Computed values

PBEsol ΔSCF on r2SCAN geometries run on beta-gallium(III) oxide, lead at the gallium position, charge -1, on the Ga site with 6 O at 1.94 to 2.07 Å, atom: Pb with 6 O at 2.28 to 2.47 Å, part of the defect (remark: such values missed their lab check, which had only other elements; the frozen core may make Pb's shifts too large) finished: Pb 4f core-level binding energy shift relative to substitutional Pb on the Ga site in charge state +1 = -2.10 eV